Calculations on a surface Ru atom (bonded to 9 Ru, and to Br of the adsorbate; level with the adsorbate-free surface's top heavy atom; one of 3 alike) beside adsorbed atomic Br on bare Ru(0001) surface (θ = 0.99 nm⁻²) with PBEsol ΔSCF on r2SCAN+rVV10 geometries yield a Ru 3d5/2 binding energy (referenced to the Fermi level, calibrated to one measured line) of 279.75 eV and a Ru 3d5/2 BE shift from the substrate signal of -0.25 eV.